Simulation summary

Q: What does r2SCAN give for orthorhombic Rh<sub>2</sub>SnBi (space group Pmc2<sub>1</sub>)?
A: The rhodium 4d occupation number per atom is 8.5, the normalized first moment of the occupied Rh 4d projected density of states about E<sub>F</sub> is -2.40 eV, the tin 5s occupation number per atom is 1.4, the normalized first moment of the occupied Sn 5s projected density of states about E<sub>F</sub> is -7.66 eV, the tin 5p occupation number per atom is 2.5 and the normalized first moment of the occupied Sn 5p projected density of states about E<sub>F</sub> is -3.26 eV.

Q: What does r2SCAN give for tetragonal Nb<sub>2</sub>WMn (space group P4/mmm)?
A: The ρλ figure of merit along the worst transport axis is 26.9 ×10⁻¹⁶ Ω m².

Task: estimate the r2SCAN result for tetragonal Y<sub>5</sub>Si<sub>3</sub> (space group I4/mcm).
Answer: density of states at the Fermi level 0.93 per eV per atom

Task: estimate the r2SCAN result for monoclinic Ag<sub>3</sub>OF<sub>2</sub> (space group C2/m).
Answer: calculated VBM–CBM gap 0.25 eV

Q: What does r2SCAN give for Mg5PtIn (space group P4/mmm)?
A: The K<sub>0</sub> is 57 GPa.

Task: estimate the r2SCAN result for MgScAlS4 (space group Imma).
Answer: energy above hull (E<sub>hull</sub>) 30 meV per atom, atomisation energy per atom 4.72 eV atom⁻¹ and crystallographic density D<sub>x</sub> 2.66 g/cm^3

Q: What does r2SCAN give for BaWN3 (space group P1)?
A: The energy above hull (E<sub>hull</sub>) is 79 meV per atom, the atomisation energy per atom is 5.63 eV atom⁻¹, the crystallographic density D<sub>x</sub> is 7.12 g/cm^3 and the energy of formation including the spin-orbit interaction is -0.740 eV atom⁻¹.

Task: estimate the r2SCAN result for tetragonal LaCo<sub>2</sub>Si<sub>2</sub> (space group P4/nmm).
Answer: silicon 3p occupation number per atom 2.9 and normalized first moment of the occupied Si 3p projected density of states about E<sub>F</sub> -3.34 eV

Q: What does r2SCAN give for ScNiSb2 (space group P4/nmm)?
A: The width of the hyperbolic region is 0.00 eV and the avg. Im ε<sub>inter</sub> for λ from 800 to 2500 nm is 40.

Task: estimate the HSE06 result for ThRhBi (space group F-43m).
Answer: calculated VBM–CBM gap 1.02 eV

Task: estimate the r2SCAN+U shifted to the HSE06 gap result for CuMnV4O12 (space group C2).
Answer: refractive index in the long-wavelength limit 2.22, electronic dielectric constant 4.91, refractive index at a wavelength of 589 nm 1.71, Δn (long-wavelength limit) 0.274, optical birefringence at 589 nm 1.519 and direct absorption onset at α = 1 μm⁻¹ 1.90 eV

Q: What does r2SCAN give for tetragonal Pd<sub>4</sub>Au<sub>3</sub>Zn (space group I4/mmm)?
A: The unscreened plasma energy of the conduction electrons is 5.29 eV, the minimum unscreened plasma energy over polarizations is 5.14 eV, the negative of the ratio of the real to the imaginary part of the permittivity at 633 nm is 0.47, the opaque-surface solar absorptance α<sub>sol</sub> is 35 %, the T<sub>vis</sub> of a 10 nm film is 27 % and the width of the hyperbolic region is 0.00 eV.

Task: estimate the r2SCAN result for tetragonal V<sub>4</sub>MoIr<sub>5</sub> (space group P4/mmm).
Answer: atomic volume 13.9 Å^3/atom

Task: estimate the r2SCAN result for rhombohedral Sr<sub>6</sub>CaSn(BO<sub>3</sub>)<sub>6</sub> (space group R-3).
Answer: K<sub>0</sub> 80 GPa

Q: What does r2SCAN give for V4MnRu (space group P4/mmm)?
A: The interband ε<sub>2</sub> at 3 eV is 29 and the interband ε<sub>2</sub> at 5 eV is 10.

Task: estimate the r2SCAN result for LaRhGe (space group P21/c).
Answer: formation energy -0.87 eV atom⁻¹